DFT results

With DFT (r2SCAN), we obtain for TiNa2O3 in C2/c a shortest Ti–O distance of 1.77 Å and a shortest Na–O distance of 2.31 Å.
With DFT (r2SCAN), we obtain for spinel MnCo2S4 a shortest Co–S distance of 2.27 Å and a shortest Mn–S distance of 2.34 Å.
Calculations on Ca3ReO6 in P21/c with DFT (r2SCAN) yield a shortest Re–O distance of 1.87 Å and a shortest Ca–O distance of 2.29 Å.
Calculations on Cs2SiAs2 in Ibam with r2SCAN+rVV10 yield a shortest Si–As distance of 2.39 Å and a shortest Cs–As distance of 3.58 Å.
Calculations on MoBa2O5 in Pna21 with DFT (r2SCAN) yield a shortest Mo–O distance of 1.79 Å and a shortest Ba–O distance of 2.63 Å.
Calculations on Ca2Zr3O8 in C2/m with DFT (r2SCAN) yield a shortest Zr–O distance of 2.04 Å and a shortest Ca–O distance of 2.35 Å.
Calculations on cubic Na3PSe4 with DFT (r2SCAN) yield a shortest P–Se distance of 2.22 Å and a shortest Na–Se distance of 2.98 Å.
Calculations on Ca3ZnCoO6 in C2/c with r2SCAN+U yield a shortest Co–O distance of 1.87 Å, a shortest Zn–O distance of 2.10 Å and a shortest Ca–O distance of 2.36 Å.
With DFT (r2SCAN), we obtain for WFeN2 in P63/mmc a shortest W–N distance of 2.11 Å and a shortest Fe–N distance of 2.20 Å.
With DFT (r2SCAN), we obtain for cubic BaSnO3 in Pm-3m a shortest Sn–O distance of 2.07 Å and a shortest Ba–O distance of 2.92 Å.
With DFT (r2SCAN), we obtain for K2Pb2O3 in I213 a shortest Pb–O distance of 2.18 Å and a shortest K–O distance of 2.83 Å.
Calculations on Ca4Al6O16S in I-4 with DFT (r2SCAN) yield a shortest S–O distance of 1.48 Å, a shortest Al–O distance of 1.73 Å and a shortest Ca–O distance of 2.29 Å.